Computed values

EtCOOH adsorbed on bare Ir(111), molecular adsorbate, areal density 0.98 nm⁻² / rev-vdW-DF2 / closest bonding distance of adsorbate O to surface Ir: 2.15 Å
Ga vacancy near the interface of Al2O3 on GaN(0001), 4.2 Å into GaN from interface 2, N-polarity (000$\bar{1}$) face of GaN touching Al$_{2}$O$_{3}$, 4 bonds to N / HSE06 (remark: one site in one model; shallow levels aren't counted; the defect moves or rebonds away from this site; includes a wider rearrangement of the stack) / most stable defect charge state with the Fermi energy at the valence-band maximum of GaN: 4 e / stable defect charge state at E$_{F}$ = E$_{C}$ of GaN: -3 e
OH- and H-passivated Si(100)-2×1 with one of each per dimer, lined up on opposite sides of the dimer row, reaction O-H* + SiH2Cl2 → O-SiH2Cl* + HCl (first ligand exchange), cell area 1.18 nm² / r2SCAN+rVV10 (remark: its k-points omit Γ, so the gap may be too wide) / highest occupied orbital energy E$_{HOMO}$ of the unreacted slab (vacuum level at zero): -4.94 eV / E$_{LUMO}$ − E$_{vac}$ of the slab before reaction: -3.39 eV / top of the slab's occupied states referenced to vacuum after the step once any gaseous product has left: -4.99 eV
C interstitial at the Σ5 (210)[001] symmetric tilt grain boundary in CsCl-type NiAl, A = 0.73 nm² per solute / r²SCAN (remark: not checked against measurements; the host has moments that may be an artifact) / change in Griffith work of interfacial separation per solute atom (Rice-Wang, negative if embrittling), solute at the energetically preferred site on either fracture surface: -0.68 eV / solute-induced change in work of separation, with the solute at its most stable site on either fracture surface: -0.15 J m⁻² / energy to transfer the solute from an interstitial site in bulk NiAl to its most stable site on either fracture surface: -2.65 eV
a-InGaZnO$_{4}$ at a low density of 5.53 g/cm³, Zn atom (bonded to 4 O at 1.95 to 2.00 Å), defect-free, melt-quenched sample 1 / r2SCAN with semicore states (remark: such values missed their lab check; a learned potential made the glass) / ⁶⁷Zn quadrupole coupling constant (C_Q): -16.3 MHz
interstitial-type H defect near the boundary of non-crystalline HfO$_{2}$ on non-crystalline InGaZn$_{4}$O$_{7}$, within amorphous InGaZn$_{4}$O$_{7}$, 1.6 Å off interface 2, attached to 1 O in charge state q = +1, to 1 Hf and 2 Zn in charge state q = -1, electron chemical potential at the VBM of a-InGaZn$_{4}$O$_{7}$, H$_{2}$ molecules as reference / HSE06 (remark: one site in one model; not checked against measurements) / ΔE$_{f}$, charge state +1: -3.31 eV
Pt (space group Fm-3m), Sc on Pt's site / PBEsol (remark: this method missed its lab check) / Ω$_{rel}$: 1.8 Å³ / slope of the defect formation energy versus biaxial strain in the (111) plane (tensile positive): -26 meV/% / formation energy change per unit tensile strain under [100] uniaxial stress: -6 meV/%
Rh6 cluster on Ag(111), lowest-lying isomer found, unreacted with the support / r2SCAN+rVV10 (remark: this method missed its lab check) / binding energy per atom relative to isolated adatoms (positive = bound): 1.35 eV / reaction energy for cluster(N) → cluster(N−1) + isolated adatom, all adsorbed: 1.69 eV / E/atom above the bulk metal: 1.66 eV / energy released per atom on forming the adsorbed cluster from free gas-phase atoms (positive if exothermic): 4.13 eV / energy required to break up into separate 4- and 2-atom clusters on the surface: 2.00 eV / energy required to break up into separate 3- and 3-atom clusters on the surface: 2.16 eV
an adlayer of C2H5 on Ru(10-11), 0.93 nm² cell / rev-vdW-DF2 / work function at an adsorbate density of 1.1 nm⁻²: 4.66 eV / mean net charge per adsorbate from Bader analysis, coverage 1.1 per nm²: -0.26 e / work function at an adsorbate density of 2.2 nm⁻²: 4.04 eV / mean net charge per adsorbate from Bader analysis, coverage 2.2 per nm²: -0.28 e / work function at an adsorbate density of 3.2 nm⁻²: 3.81 eV / mean net charge per adsorbate from Bader analysis, coverage 3.2 per nm²: -0.31 e
amorphous AlN with one added Ru atom, charge state +1, averaged over cells / DD-PBE0 on r2SCAN geometries (remark: not checked against measurements; a learned potential made the glass) / E$_{m}$ (10 Å, from lowest-energy site): 3.15 eV
a-InGaZnO (In:Ga:Zn = 4:2:3), O atom (bonded to 2 In and 2 Zn at 1.95 to 2.52 Å), defect-free, melt-quenched sample 4 / LAK on r2SCAN geometries (remark: such values missed their lab check; a learned potential made the glass) / ¹⁷O quadrupolar coupling constant C_Q: 2.36 MHz
surface-hydroxylated m-HfO$_{2}$($\bar{1}$11) (2.3 OH_t and 2.3 OH_br per nm²), Hf atom (in C12H30HfN3; bonded to 3 N and C, and to 2 O of the surface) of the adsorbed product of the step O-H* + Hf(NEt2)4 → O-Hf(NEt2)3* + HNEt2, coverage 0.76 × 10¹⁴ cm⁻² / HSE06 ΔSCF on r2SCAN+rVV10 geometries (remark: its lab check passed, but had no case like this; the product may have lower forms; less sure for a transition metal in a compound) / Hf 4f7/2 chemical shift referenced to the substrate's own Hf 4f7/2 line: -0.65 eV